DFT results

Formula & Space group & Case & Theory & Remark & Result \\
\hline
amorphous Ga-Zn oxide (Ga:Zn = 1:5) & - & H atom (of a hydroxyl; nearest O at 0.969 and 2.57 Å; its O has Zn at 2.01 Å (which has 4 O), Zn at 2.09 Å (4 O), Zn at 2.18 Å (4 O)) at interstitial H (charge +1; as a hydroxyl; nearest metals Zn at 2.6 Å, Zn at 2.7 Å, Zn at 2.8 Å, Zn at 3.0 Å and Zn at 3.0 Å) & DFT-r2SCAN & such values missed their lab check, which had only other elements; a learned potential made the glass; includes a lasting rearrangement of the glass & quadrupole coupling C_Q of ²H 0.292 MHz; field-gradient asymmetry η 0.02 \\
the reaction Si2H6* → SiH3SiH2* + H* on Si-terminated HfSi(210) (axes b < c < a) & - & - & rev-vdW-DF2 & - & Si-H distance in the transition state (breaking bond) 2.06 Å; magnitude of the transition state's imaginary frequency (rigid slab) 639 cm-1; net Bader charge on the adsorbate in the transition state -0.86 e; zero-point correction to the forward barrier -0.08 eV \\
pristine surface of amorphous InGaZnO₄ & - & C atom (bonded to 3 H and N; one of 4 alike) of intact adsorbed SiMe2(NMe2)2, areal coverage of 0.86 per square nanometer & r2SCAN ΔSCF on r2SCAN+rVV10 geometries & not checked against measurements; one small patch, and a learned potential made the glass & core-level C 1s binding-energy shift (relative to C bonded to 3 H and N in gaseous SiMe2(NMe2)2) 0.93 eV; initial-state part of the C 1s shift (relative to C bonded to 3 H and N in gaseous SiMe2(NMe2)2) 2.10 eV; final-state (screening) part of the C 1s shift (relative to C bonded to 3 H and N in gaseous SiMe2(NMe2)2) -1.17 eV \\
third intermediate in the aqueous oxidation of the Si-H bond of Si(OH)F2-H by peracetic acid & - & 3 further explicit waters, etchant at 1 mol/L, multistep oxidation; at this point: adduct & ωB97M-V/SMD//B3LYP-D4 & - & Si-H Wiberg bond order (bond to the leaving group) 0.79; intrinsic atomic orbital charge on the central Si 1.67 e; intrinsic atomic orbital charge on the leaving H -0.27 e \\
rock salt Al0.67Sc0.33N with Be on 4.17% of the cation sites and O on 4.17% of the anion sites & - & stress-free, one quasi-random Al30Sc16Be2N46O2 cell & r2SCAN+rVV10 & - & volume per cation site 18.68 Å³ \\
SiC adsorbed on Si-terminated tetragonal MoSi2(112) & - & - & rev-vdW-DF2 & the surface itself rearranges & shortest bond from adsorbate C to surface Si 1.83 Å; shortest bond from adsorbate C to surface Mo 2.30 Å; shortest bond from adsorbate Si to surface Si 2.45 Å; shortest bond from adsorbate Si to surface Mo 2.71 Å; C-Si bond length within the adsorbate 1.90 Å \\
4H-SiC & P6₃mc & native silicon interstitial (Siᵢ), net magnetization 1 μB (q = +1), 0 μB (q = 0) & DFT-HSE06 & a lower state was found; one charge is never the lowest (negative U); such barriers missed their lab check, and real ones can be far lower & classical capture barrier from the configuration-coordinate curves (electron capture at charge +1) 0.68 eV; Marcus capture barrier (electron capture at charge +1) 0.50 eV; Marcus capture barrier (hole capture at charge 0) 1.24 eV \\
adlayer of atomic N on N-terminated ε-TaN(10-11) & - & surface cell area 1.12 nm² & rev-vdW-DF2 & the surface itself rearranges; a forced packing, past saturation & work function (11.6 per nm²) 5.51 eV; mean Bader charge per adsorbate (11.6 per nm²) -0.98 e \\
rock-salt TiC & Fm-3m & O migration by the interstitial mechanism, path: the lowest for long-range travel & RPBE & not checked against measurements & migration barrier 4.22 eV; migration volume (positive if pressure raises the barrier) 2.4 Å³; slope of the migration barrier with tensile biaxial strain in the (001) plane -54 meV/%; slope of the migration barrier with tensile strain under uniaxial stress along [100] -22 meV/% \\
amorphous 4:1:1 indium-gallium-zinc oxide & - & O atom (bonded to 3 In and 1 Zn at 2.10 to 2.26 Å), quenched structure 3, no defects & DFT-r2SCAN & such values missed their lab check; a learned potential made the glass & quadrupole coupling C_Q of ¹⁷O 2.41 MHz; field-gradient asymmetry η 0.49 \\
BCl3 adsorbed on Si(100)-(2×1), with one H on each dimer atom & - & coverage 0.85 per nm², intact & rev-vdW-DF2//r2SCAN+rVV10 & not checked against measurements & adsorption energy (negative if bound) -0.26 eV \\
gaseous NiCp(allyl) & - & name: (allyl)(cyclopentadienyl)nickel & ωB97M-V without VV10//ωB97X-D3(BJ) & - & dipole moment 0.76 D \\
CuAl₂ (θ phase) (211) twin boundary with Mg on Cu sites & - & Γ = 1/0.74 atoms/nm² & DFT-r2SCAN & not checked against measurements; a lower, rearranged form isn't counted & segregation energy from a substitutional site in bulk CuAl2 (negative if bound) (most stable site) -0.71 eV \\
h-BN-like GaN with 8.33% Gd substitution on the cation sublattice, layers constrained to be planar & - & lattice-matched in plane to wurtzite (0001), biaxially strained by +2%, one SQS supercell (Ga₄₄Gd₄N₄₈) & DFT-PBEsol & not checked against measurements & lattice constant a 3.304 Å; lattice constant c 4.907 Å \\
amorphous 1:2:1 indium-gallium-zinc oxide & - & Zn atom (bonded to 4 O; 2.47 Å from the defect) at interstitial H (charge -1; as a hydroxyl; nearest metals Ga at 2.4 Å, Zn at 2.5 Å, Zn at 2.5 Å, In at 2.6 Å and Ga at 2.8 Å) & DFT-r2SCAN & such values missed their lab check; a learned potential made the glass; metals trap two of the electrons, and in HSE06 such forms are almost never as stable as charge +1 & quadrupole coupling C_Q of ⁶⁷Zn -20.0 MHz; field-gradient asymmetry η 0.22 \\
Al-terminated θ-CuAl2(110) / 4 atomic planes of W2N (fcc metal with ordered N in half of its octahedral holes)(001) / Al-terminated θ-CuAl2(110) junction & - & lowest layer named first, shared in-plane supercell holding 5:6:5 surface cells, peak strain 3.7%, angle between close-packed rows across the lower interface 16°, across the upper 16° & DFT-r2SCAN & this method missed its lab check; an idealized interface; a lower structure may exist & work of adhesion (between the W2N and the upper CuAl2) 2.24 J/m² \\
argon–rhenium neutral-atom pair in isolation & - & spin-polarized (unrestricted), lowest state found & scalar-relativistic r2SCAN & - & expectation value of S² (1.3 Å apart) 3.77; expectation value of S² (1.4 Å apart) 3.77; expectation value of S² (1.5 Å apart) 3.78; expectation value of S² (1.6 Å apart) 3.78; expectation value of S² (1.8 Å apart) 3.79; expectation value of S² (2 Å apart) 8.78 \\
one Mo atom on a free-standing trigonal-prismatic (1H) NbS₂ monolayer missing one S atom from its upper face & - & at the lowest-energy site & rev-vdW-DF2 & - & height above the sheet's mid-plane 1.35 Å; Bader charge of Mo 0.66 e; Hirshfeld moment of Mo 0.00 μB; net spin moment 0 μB; shortest Mo-S distance 2.35 Å; shortest Mo-Nb distance 2.57 Å \\
t-ZrO₂ (space group P42/nmc) with 12.5% Nb on the cation sublattice and 3.12% compensating cation vacancies per cation site & - & no applied stress, one SQS realization with cell contents Zr₂₇Nb₄O₆₄ & DFT-HSE06 & not checked against measurements; the tetragonal cell is distorted, and is tetragonal only on average & theoretical band gap (counting any defect levels) 4.85 eV \\
thermal ALD of Mo on Mo(110) using MoF₅ and Zn(C₂H₅)₂ & - & doses: 10 Pa for 2 s then 100 Pa for 10 s, with 5 s purges & a mean-field microkinetic model on RPBE//rev-vdW-DF2 (worse than guessing on published processes) & this model missed its lab check; no growth of Mo, with solid C favoured; that may be false, as this functional puts deposition too far uphill & net Mo growth per cycle (100 °C) 0.00 atoms/nm²; net Mo growth per cycle (200 °C) 0.00 atoms/nm²; net Mo growth per cycle (300 °C) 0.00 atoms/nm²; net Mo growth per cycle (400 °C) 0.00 atoms/nm² \\
gaseous GaCl(NMe3) & - & name: chloro(trimethylamine)gallium & binary-encounter-Bethe (BEB) theory on Hartree-Fock orbitals with an ωB97M-V threshold & not checked against measurements & electron-impact ionization rate coefficient (Maxwellian electrons, kT = 2 eV) 6.1e-16 m³/s; electron-impact ionization rate coefficient (Maxwellian electrons, kT = 3 eV) 4.2e-15 m³/s; electron-impact ionization rate coefficient (Maxwellian electrons, kT = 5 eV) 2.4e-14 m³/s; electron-impact ionization rate coefficient (Maxwellian electrons, kT = 10 eV) 1.2e-13 m³/s \\
dissociative electron attachment to gas-phase C₃H₆ yielding CH₃CHCH⁻ + H & - & parent molecule: propene & B2GP-PLYP-D3(BJ)//ωB97X-D3(BJ) & not checked against measurements & thermochemical threshold energy at 0 K 3.99 eV \\
surface step CH₃CH* + O* → CH₃C* + OH* on the (111) face of nickel & - & - & rev-vdW-DF2 & - & C-H distance in the transition state (breaking bond) 1.41 Å; H-O distance in the transition state (forming bond) 1.38 Å; magnitude of the transition state's imaginary frequency (rigid slab) 1453 cm-1; net Bader charge on the adsorbate in the transition state -0.98 e; zero-point correction to the forward barrier -0.13 eV \\
dissociative ionization of gaseous SiCl₃(NH₂) to SiCl₃⁺ + NH₂ + 2e⁻ by electron impact & - & - & B2GP-PLYP-D3(BJ)//ωB97X-D3(BJ) & not checked against measurements & thermochemical threshold energy at 0 K 12.45 eV \\
monoclinic HfO₂ & P2₁/c & aluminum atom occupying a hafnium lattice site (AlHf), defect charge -1, concentration 1e20 cm⁻³, carrier-phonon scattering not included & HSE06 (partly with r2SCAN force constants) + T-matrix and Boltzmann transport & the same calculation in r2SCAN missed its lab check on dopants that give free carriers; the defect's scattering is probably a little low; the host's anharmonic force constants fit less well than usual & mean phonon-defect scattering rate from the force-constant change alone (1.5 THz) 5.1 ns⁻¹; mean phonon-defect scattering rate from the force-constant change alone (2 THz) 47 ns⁻¹; mean phonon-defect scattering rate from the force-constant change alone (3 THz) 82 ns⁻¹; mean phonon-defect scattering rate from the force-constant change alone (4 THz) 66 ns⁻¹; mean phonon-defect scattering rate from the force-constant change alone (6 THz) 70 ns⁻¹; mean phonon-defect scattering rate from the force-constant change alone (8 THz) 88 ns⁻¹ \\
gas-phase reaction Be(NEt2)2 → Be(NHEt)(NEt2) + C2H4 & - & - & transition-state theory on ωB97M(2)//PBE0-D3(BJ) & not checked against measurements & log10 of the high-pressure rate constant in s⁻¹ (200 °C) -18.7; log10 of the high-pressure rate constant in s⁻¹ (300 °C) -13.1; log10 of the high-pressure rate constant in s⁻¹ (400 °C) -9.1 \\
gas-phase reaction SF5 → SF4 + F & - & - & a collision-limit estimate on CCSD(T)//PBE0-D3(BJ) & not checked against measurements & log10 of an upper bound on the high-pressure rate constant in s⁻¹ (200 °C) 0.3; log10 of an upper bound on the high-pressure rate constant in s⁻¹ (300 °C) 3.2; log10 of an upper bound on the high-pressure rate constant in s⁻¹ (400 °C) 5.4 \\
Cu_6 cluster on TiN(111) with O at 100% of the next-layer N sites & - & minimum-energy surface-parallel geometry & r2SCAN+rVV10 & an idealized termination; the flat form isn't level & shortest Cu-Cu distance within the cluster 2.28 Å; shortest distance to a surface O atom 1.92 Å; net Bader charge on the cluster 1.70 e; net Hirshfeld spin moment on the cluster 0.0 μB; adhesion energy against the free cluster frozen in this shape (positive if bound) 5.23 eV \\
I in place of one Si atom 5.4 Å below the Sc-terminated ScSi(010) surface & - & axes c < a < b & rev-vdW-DF2 & - & height of I above the clean surface's top atoms -5.01 Å; displacement of I from the lattice site 0.38 Å; distance from I to the nearest Sc 2.72 Å; distance from I to the nearest Si 2.90 Å; Bader charge of I -0.98 e; largest displacement of a host atom 0.34 Å \\
monolayer NbOI₂ in the NbOI₂-type structure & - & at -2% strain along the metal-oxygen chain axis with the other axis held, relaxed from a polar start & DFT-PBEsol & not checked against measurements; it has no polar well & lattice constant along the metal-oxygen chain axis 3.783 Å; lattice constant along the halogen-bridged axis 7.466 Å; thickness between its outer atomic planes 4.56 Å; metal dimerization (long minus short metal-metal distance across the halogen bridges) 1.256 Å; 2D stress along the metal-oxygen chain axis (positive if tensile) -5.00 N/m; 2D stress along the halogen-bridged axis (positive if tensile) -0.05 N/m \\
RhSi & Pnma & interstitial B, under 1 bar each of B2H6 and H2, if no compound forms & RPBE on rescaled r2SCAN geometries & not checked against measurements & log10 of the solubility in B atoms per host atom (100 °C) -12.4; log10 of the solubility in B atoms per host atom (400 °C) -4.6 \\
the aqueous cleavage of the Si-N bond of Si(OH)3-NHSi(CH3)3 (a cluster model of SiCN) by OH⁻ & - & 3 further explicit waters, etchant at 1 mol/L, associative path & LC-ωPBE-D3(BJ)/SMD//B3LYP-D4 & this method missed its lab check & Gibbs energy of the product complex relative to the separated reactants (25 °C) -33.8 kJ/mol \\